{"formula": "lithium vanadium oxide (LiV2O4)", "sg": "No. 227", "xc": "GGA-PBEsol", "bulk modulus [GPa]": 151}
{"formula": "chromium oxide (Cr3O5)", "sg": "No. 2", "xc": "r2SCAN+U", "bulk modulus [GPa]": 154}